1. CCHCHCC(CHC)CHO* fragmentation step giving CCHCCHO* + CCHCHC* on an Ru(10-15) slab: optB88-vdW//rev-vdW-DF2 (remark: not checked against measurements) ΔE_rxn (species adsorbed separately) -0.64 eV
2. OH-covered Cu2O(100) (5.6 bridging OH per nm²), a model for native Cu oxide, reaction CoCp2 → C10H9Co* + H* (by C-H scission; CoCp2 = bis(cyclopentadienyl)cobalt), 1.43 nm² cell: r2SCAN+rVV10 (remark: not checked against measurements) energy change from isolated reactants to adsorbed products, surface annealed -0.89 eV
3. reaction Ti(CH3CH(CH3)O)(NH2)* → Ti(CH3CH(CH3)O)* + NH2* on N/Ti-terminated TiN(100): optB88-vdW//rev-vdW-DF2 (remark: this method puts whole depositions too far uphill) ΔE_rxn (species adsorbed separately) 1.97 eV
4. reaction Mo(CH2CHCH2)Cp(CO)2* → Mo(CH2CHCH)Cp(CO)2* + H* on Mo(110): optB88-vdW//rev-vdW-DF2 (remark: this method puts whole depositions too far uphill) ΔE_rxn (species adsorbed separately) -1.14 eV
5. HCl* dissociation to Cl* and H* on the Si-terminated NiSi2(111) surface: optB88-vdW//rev-vdW-DF2 (remark: not checked against measurements) ΔE_rxn (species adsorbed separately) -1.44 eV
6. otherwise H-covered Si(001) with a (2×1) reconstruction, reaction SnH3* → SnH* + H2(g) (elimination from an adsorbed fragment; the group's H leaves with one of its own H atoms) at the two atoms of one dimer (Ge-SnH3 and Ge-H), 2.36 nm² cell: rev-vdW-DF2//r2SCAN+rVV10 (remark: not checked against measurements; the surface rearranged as it relaxed) E_rxn to fully separated products 0.47 eV, energy of reaction to the adsorbed products (desorption not included) 0.38 eV, desorption energy of the volatile product 0.09 eV
7. SiHI2* ⟶ SiI2* + H* at the Ni-terminated (100) facet of δ-phase Ni2Si (lattice constants b < a < c): rev-vdW-DF2 (remark: not checked against measurements; a bond is so stretched that an adsorbate may be little more than its pieces) ΔE_rxn (species adsorbed separately) -0.02 eV
8. reaction SiH4* → SiH3* + H* on Si-terminated tetragonal MoSi2(112) precovered with 4.0 N(CH3)2 per nm², 1.24 nm² cell: optB88-vdW//rev-vdW-DF2 (remark: not checked against measurements; an adsorbed state may be short-lived) ΔE_rxn (species adsorbed separately) -0.41 eV
9. H-containing amorphous SiOCN (11 at.% H, simulated as Si40O40N18C10H14), reaction Si-C + H2O → Si-OH + H-C of one molecule with one Si-C bond, at one 1.88 Å bond picked as typical, with the attacked Si bonded to 2 O, 1 N and 1 C, and the leaving C to 4 Si at angles of 105°, 111° and 122° to the bond: r2SCAN on r2SCAN+rVV10 geometries (remark: the same calculation in r2SCAN+rVV10 missed its lab check on reaction energies; the glass is a bond-switching model; other bonds change too) ΔrE relative to the infinitely separated molecule and glass, negative if exoergic -0.08 eV
10. surface reaction Al(N(CH3)2)2Cl(ads) → Al(N(CH3)2)2(ads) + Cl(ads) on Al3Sc(111) with mixed Al/Sc termination: RPBE//rev-vdW-DF2 (remark: this method puts whole depositions too far uphill) ΔE_rxn (species adsorbed separately) -0.18 eV
11. the reaction Al(CH3CH(CH2)CH3)3F* → Al(CH3CH(CH2)CH3)2F* + CH3CH(CH2)CH3* on Al-terminated Al3Ti(110): rev-vdW-DF2 (remark: this method puts whole depositions too far uphill) ΔE_rxn (species adsorbed separately) -0.20 eV
12. reaction Al(C2H5)(Cp)* → Al(C2H5)* + (Cp)* on Al-terminated θ-CuAl2(001): RPBE//rev-vdW-DF2 (remark: this method puts whole depositions too far uphill; a bond is so stretched that an adsorbate may be little more than its pieces) ΔE_rxn (species adsorbed separately) -0.36 eV
13. amorphous HfO2 with 6.7 OH per nm², reaction O-H* + MoOF4 → O-MoF4(OH)*, 1.19 nm² cell: r2SCAN+rVV10 (remark: not checked against measurements; one patch of a glass that a learned potential made; other bonds change too) reaction energy to the adsorbed products, relative to the separated reactants -1.17 eV
14. SiH3SiHSiH3(a) → SiH3SiH(a) + SiH3(a), NiSi(111), Ni/Si termination: optB88-vdW//rev-vdW-DF2 (remark: not checked against measurements) ΔE_rxn (species adsorbed separately) -0.52 eV
15. bare Ge(100), with buckled dimers (p(2×2)), reaction Ge2H6 → GeH3* + GeH3*, 1.28 nm² cell: rev-vdW-DF2//r2SCAN+rVV10 (remark: not checked against measurements; other bonds change too) reaction energy to the adsorbed products, relative to the separated reactants -0.34 eV
16. the reaction AlH2(Cp)* → AlH(Cp)* + H* on Al-terminated RuAl(100): rev-vdW-DF2 (remark: this method puts whole depositions too far uphill) ΔE_rxn (species adsorbed separately) 0.77 eV
17. dissociation of adsorbed HI into adsorbed H and I on the Ru/Si-terminated (110) surface of CsCl-type RuSi: RPBE//rev-vdW-DF2 (remark: not checked against measurements) ΔE_rxn (species adsorbed separately) -1.16 eV
18. bare TiC(100), reaction BuSH → SBu* + H* (by S-H scission; BuSH = butanethiol), 1.21 nm² cell: r2SCAN+rVV10 (remark: not checked against measurements) energy change from isolated reactants to adsorbed products, surface annealed -1.76 eV
19. amorphous SiO2 with 4.1×10¹⁴ OH/cm², reaction O-[C3H9Si]* + HfCp2Cl2 → O-Hf(C5H5)2Cl* + [C3H9Si]Cl (HfCp2Cl2 = dichlorobis(cyclopentadienyl)hafnium) at a full inhibitor layer of (dimethylamino)trimethylsilane (bound by SiMe3(NMe2) + H* → SiC3H9* + C2H7N; 2.8 per nm²), less one molecule per cell,, 1.45 nm² cell: optB88-vdW//r2SCAN+rVV10 (remark: not checked against measurements; one patch of a glass that a learned potential made; the slab has a lower form) reaction energy to the adsorbed products, relative to the separated reactants 0.69 eV, energy of the separated products relative to the separated reactants -0.24 eV
20. CH2CO* fragmentation step giving CH2* + CO* on an Co(0001) slab: r2SCAN+rVV10//rev-vdW-DF2 (remark: not checked against measurements) ΔE_rxn (species adsorbed separately) -0.39 eV
21. Si(110), with one H on each top Si atom, reaction Si-H* + SiHCl3 → Si-SiHCl2* + HCl, 1.25 nm² cell: ωB97M-V//r2SCAN+rVV10 (remark: not checked against measurements) reaction energy to the adsorbed products, relative to the separated reactants 0.56 eV, energy of the separated products relative to the separated reactants 0.80 eV, E(separated products) − E(separated reactants), with the surface annealed 0.66 eV, ΔE_des (gaseous product) 0.24 eV
22. CH2* → CH* + H* on the Si-terminated C54-TiSi2(111) surface: rev-vdW-DF2 (remark: not checked against measurements) ΔE_rxn (species adsorbed separately) -0.03 eV
23. *CF3CO → *CF2CO + *F over Rh(211): rev-vdW-DF2 (remark: not checked against measurements) ΔE_rxn (species adsorbed separately) -0.71 eV
24. a-WO3 surface (4.1 OH nm⁻²) representing the native oxide of tungsten, reaction O-H* + MoO2Cl2 → O-MoO2Cl* + HCl at a full inhibitor layer of bis(dimethylamino)dimethylsilane (bound by SiMe2(NMe2)2 + 2 H* → SiC4H13N* + C2H7N; 2.0 per nm²), less one molecule per cell,, 1.46 nm² cell: ωB97M-V//r2SCAN+rVV10 (remark: not checked against measurements; one patch of a glass that a learned potential made) reaction energy to the adsorbed products, relative to the separated reactants -0.98 eV, energy of the separated products relative to the separated reactants -0.54 eV